First-principles data

WMoTe₄ in P6̄m2; GW (G₀W₀@LDA); calculated minimum vertical band gap 1.158 eV